Calculated properties

Q: What does r2SCAN+rVV10 give for SiHCl3 on clean Mo(110) (coverage 0.89 per nm², reacted: split into SiH (on Mo) and 3 × Cl (on Mo), 3 Si-Cl bonds opened) (remark: this method missed its lab check; other products may be lower)?
A: The reactive adsorption energy E_ads vs. gas-phase adsorbate (more negative = stronger binding) is -5.76 eV.

Task: estimate the ωB97M(2)//PBE0-D3(BJ) result for the gas-phase reaction ZnMe(NHiPr) → ZnHMe + HN=CMe2 (remark: not checked against measurements).
Answer: H_TS − H_reactants at 298 K, single step 161.7 kJ/mol

Q: What does DD-RSH-CAM give for Ga on Pb's site in Pb2ZrTiO6 (R3m) (on the 3a site with 9 O neighbours at a mean 2.77 Å) (remark: this method missed its lab check)?
A: The (−/+) defect level above the top of the valence band is 2.80 eV and the (−/+) defect level below the bottom of the conduction band is 1.58 eV.

Task: estimate the PBEsol on r2SCAN+rVV10 geometries result for the layered Ruddlesden-Popper perovskite Ca2TiO4 ((001) film at -2% biaxial strain, space group Pbca, the ideal Ruddlesden-Popper cell's axes a ≤ b) (remark: this method missed its lab check).
Answer: optical dielectric constant along the a axis 5.23, optical dielectric constant along the b axis 5.23 and ε^∞_cc 4.89

Task: estimate the rev-vdW-DF2 result for AlClF2(ads) on Al3Ta(110) with Al termination (remark: this method missed its lab check).
Answer: surface binding energy of the adsorbate, E_b (negative if bound) -2.43 eV and reaction energy to form it from solid aluminum and gaseous HCl, HF and H2 -5.92 eV

Task: estimate the PBEsol on HSE06 geometries result for magnesium at the tin position in rutile SnO2 (charge -1, spin 1/2, about Cs symmetry, nucleus: Mg with 6 O at 2.02 to 2.20 Å, part of the defect, 2.2 Å from the atom with the most spin) (remark: the isotropic part lacks core polarization).
Answer: isotropic part of the ²⁵Mg hyperfine tensor 1.52 MHz and ²⁵Mg axial hyperfine parameter b (A∥ = a + 2b) -0.11 MHz

Q: What does DD-PBE0 on HSE06 geometries give for a silicon monovacancy in 4H-SiC (No. 186) (4H polytype, charge -2, spin 1, on the quasi-cubic site of Si, about Cs symmetry, nucleus: Si with 4 C at 1.83 to 1.90 Å, 1.83 Å from the atom with the most spin) (remark: not fully relaxed)?
A: The net spin within the atom's Voronoi cell is 0.010 electrons.

Task: estimate the r2SCAN+rVV10 result for one Pt atom on free-standing pristine monolayer 1T-HfS2 (where it lands, in a periodic sheet of 48 atoms).
Answer: HOMO energy referenced to vacuum at the atom-bearing face -6.24 eV and E_LUMO − E_vac (atom side) -4.99 eV

Q: What does r2SCAN+rVV10 give for the reaction Ca-O + H2O → Ca-OH + H-O of one molecule with one Ca-O bond in CaMgSi2O6 in non-crystalline form (at one 2.36 Å bond picked as typical, with the attacked Ca bonded to 6 O, and the leaving O to 1 Si, 1 Mg and 1 Ca at angles of 104° and 129° to the bond, in the product) (remark: a learned potential made the glass; other bonds change too; the attacked bond doesn't fully break)?
A: The partial charge of the attacked calcium from Bader analysis is 1.63 e, the net Bader charge on the departing O is -1.53 e, the AIM charge on the oxygen atom from the reactant molecule is -1.46 e and the Bader charge on the transferred H atom is 0.67 e.

Q: What does TASK on r2SCAN geometries give for GaAs:Ge (F-43m, N_Ge = 6.9×10²⁰ cm⁻³, 3.12% of As sites) (periodic array of neutral dopants, at the undoped r2SCAN lattice, no spin-orbit coupling) (remark: not checked against measurements)?
A: The impurity potential seen by holes 0.27 eV from E_V at a crystal momentum transfer of 0.55 Å⁻¹ (rms matrix element × V_cell) is 84 eV Å³.

Task: estimate the r2SCAN+rVV10 result for the reaction La-O + H2O → La-OH + H-O of one molecule with one La-O bond in La2Si2O7 in non-crystalline form (at one 2.51 Å bond picked as typical, with the attacked La bonded to 7 O, and the leaving O to 1 Si and 2 La at angles of 97° and 136° to the bond) (remark: this method missed its lab check on reaction energies; a learned potential made the glass; other bonds change too; the search is unsure in glasses with a metal).
Answer: reaction free energy (25 °C, 1 bar of each gas) 0.67 eV, reaction free energy (400 °C, 1 bar of each gas) 1.30 eV and reaction free energy (900 °C, 1 bar of each gas) 2.10 eV

Task: estimate the ωB97M-V/SMD//B3LYP-D4 result for the aqueous oxidation of the Si-H bond of SiF3-H by peracetic acid (3 further explicit waters, etchant at 1 mol/L, multistep oxidation) (remark: this method missed its lab check; probably too high, as this functional overestimates saddles with a long O-O bond).
Answer: electronic energy of the second transition state relative to the separated reactants (H-O forms, Si-H breaks, O-O breaks and H transfer) 21.4 kJ/mol

Task: estimate the rev-vdW-DF2 result for the reaction Al(N(CH3)2)2* → Al(N(CH3)2)* + N(CH3)2* on Al-terminated RuAl(100) (remark: this method missed its lab check).
Answer: E_TS − E_IS, with the adsorbed reactant as initial state 0.94 eV

Task: estimate the r2SCAN result for interstitial H in a stack of orthorhombic Hf0.5Zr0.5O2 between TiN(111) electrodes (2.6 Å inside the electrode from interface 1, 6.3×10¹³ per cm²) (remark: one site in one model).
Answer: shortest bond length of the H atom, to Ti 1.74 Å and net Bader charge of the H atom -0.41 e

Task: estimate the r2SCAN result for substitutional Sn on the Al site at the Σ5(310)[001] symmetric tilt grain boundary of CsCl-type NiAl (3.86 solute atoms per nm²).
Answer: closest Sn-Ni approach 2.68 Å, closest Sn-Sn approach 2.86 Å, closest Sn-Al approach 2.99 Å and solute-induced expansion normal to the boundary (relative to the clean boundary) 0.14 Å

Task: estimate the ωB97M-V//ωB97X-D3(BJ) result for gaseous W(CO)4(PH3) (name: tetracarbonyl(phosphine)tungsten) (remark: not checked against measurements; far from the other functionals).
Answer: adiabatic IP 7.36 eV